DFT results

Sn3SeTe2 (C2/m), -1.6% uniaxial strain along [010] by DFT (PBEsol) → E(ε) − E(0) 1.286 meV/atom, longitudinal stress in uniaxial tension (+) or compression (−) -0.877 GPa
tetragonal ZrHfCo4Si4 (P4/mmm, No. 123), +2.4% axial strain in the [110] direction by PET-OMat-S (machine-learned potential) → E(ε) − E(0) 6.374 meV/atom, longitudinal stress in uniaxial tension (+) or compression (−) 6.143 GPa
orthorhombic In5P2Sb3 (Imm2, No. 44), +2% axial strain along [010] at fixed cross-section by DFT-LDA → E(ε) − E(0) 3.458 meV/atom, longitudinal stress in uniaxial tension (+) or compression (−) 1.810 GPa
monoclinic GeSi2O6 (C2, No. 5), -0.8% equibiaxial strain in (100) by DFT (PBEsol) → E(ε) − E(0) 0.627 meV/atom, direction-averaged in-plane stress σ_ip (positive for tension) -0.668 GPa
orthorhombic Ga3InAs4 (Amm2, No. 38), (001) biaxial strain, ε_∥ = +4.5%, ε_⊥ = 0 by r2SCAN meta-GGA → E(ε) − E(0) 40.99 meV/atom, direction-averaged in-plane stress σ_ip (positive for tension) 5.504 GPa
Ni3CuAl4 (R-3m), +2% biaxial strain in the (0001) plane by EAM (force field) → E(ε) − E(0) 5.082 meV/atom, direction-averaged in-plane stress σ_ip (positive for tension) 2.830 GPa
MgAl (R-3m), -3% uniaxial strain along [1-100] by PET-OMat-S (machine-learned potential) → E(ε) − E(0) 4.449 meV/atom, longitudinal stress in uniaxial tension (+) or compression (−) -2.428 GPa
tetragonal CrTaN2 (P4/mmm, No. 123), +4.5% equibiaxial strain in (001) by SevenNet-l3i5 (machine-learned potential) → E(ε) − E(0) 51.30 meV/atom, direction-averaged in-plane stress σ_ip (positive for tension) 17.29 GPa